Task: estimate the HSE06 hybrid DFT result for rhombohedral CoIr3La2 [#166].
Answer: heat of formation -0.5 eV per atom

Task: estimate the vdW-DF3-opt1 result for orthorhombic Ge6V2W [#21] (remark: doubtful: it includes the strain energy of another functional's geometry).
Answer: heat of formation -0.1 eV per atom

Task: estimate the r2SCAN meta-GGA result for tetragonal Ag3CuPt8 [#115] (remark: doubtful: it includes the strain energy of another functional's geometry).
Answer: heat of formation 0.1 eV per atom

Task: estimate the DFT (PBEsol) result for SnPb5SeTe2S3 [Pm].
Answer: heat of formation -0.4 eV per atom

Task: estimate the PET-OMat-S (machine-learned potential) result for In4PAsSb2 [Amm2].
Answer: heat of formation -0.1 eV per atom

Q: What does rev-vdW-DF2 give for trigonal O8Re2V [#164] (remark: doubtful)?
A: The heat of formation is -1.8 eV per atom.

Q: What does DFT-LDA give for tetragonal CaPdY2 [#123] (remark: doubtful: it includes the strain energy of another functional's geometry)?
A: The heat of formation is -0.3 eV per atom.

Q: What does r2SCAN meta-GGA give for monoclinic Ba2CaO6Ta [#12]?
A: The heat of formation is -3.1 eV per atom.

Task: estimate the r2SCAN+rVV10 result for NbCr2SeS5 [Cm].
Answer: heat of formation -1.0 eV per atom

Q: What does rVV10 give for a nanosheet of monoclinic Ag2CdP2S6 [#15] (1 layer)?
A: The heat of formation is -0.3 eV per atom.

Q: What does HSE06 hybrid DFT give for monoclinic S2Zr5 [#15] (remark: doubtful: it includes the strain energy of another functional's geometry)?
A: The heat of formation is -1.0 eV per atom.

Q: What does PET-OMat-S (machine-learned potential) give for GdCo2B2 [I4/mmm]?
A: The heat of formation is -0.5 eV per atom.

Q: What does WC give for monoclinic CdHg2MgS3Se [#6] (remark: doubtful: it includes the strain energy of another functional's geometry)?
A: The heat of formation is -0.6 eV per atom.

Q: What does BEEF-vdW give for tetragonal ordered Zr0.8Ti0.2In [#123] (remark: doubtful: it includes the strain energy of another functional's geometry)?
A: The heat of formation is -0.2 eV per atom.

Task: estimate the WC result for tetragonal AuCuNi2 [#99] (remark: doubtful: it includes the strain energy of another functional's geometry).
Answer: heat of formation 0.1 eV per atom

Task: estimate the DFT (PBEsol) result for HfPt8 [I4/mmm].
Answer: heat of formation -0.5 eV per atom

Task: estimate the r2SCAN-L result for tetragonal CuNiO2 [#98] (remark: doubtful: it includes the strain energy of another functional's geometry).
Answer: heat of formation -0.9 eV per atom

Q: What does rSCAN give for SrMg2As2 [P-3m1] (remark: doubtful: it includes the strain energy of another functional's geometry)?
A: The heat of formation is -1.2 eV per atom.

Q: What does rVV10 give for C7NH3Se [P1]?
A: The heat of formation is 0.0 eV per atom.

Q: What does r2SCAN meta-GGA give for TaRhCoZn [F-43m] (remark: doubtful: it includes the strain energy of another functional's geometry)?
A: The heat of formation is -0.4 eV per atom.

Q: What does DFT (PBEsol) give for tetragonal ordered Ge0.5Si0.5O2 [#113]?
A: The heat of formation is -2.3 eV per atom.

Task: estimate the LAK result for monoclinic Ba2BrClN6 [#6] (remark: doubtful: it includes the strain energy of another functional's geometry).
Answer: heat of formation -1.1 eV per atom

Task: estimate the r2SCAN+rVV10 result for orthorhombic CaMnOS [#36] (remark: not the ground state; doubtful: it includes the strain energy of another functional's geometry).
Answer: heat of formation -2.2 eV per atom

Q: What does PBEsol+D3(BJ) give for orthorhombic Au2Ba2O8Sr3 [#42] (remark: doubtful: it includes the strain energy of another functional's geometry)?
A: The heat of formation is -2.2 eV per atom.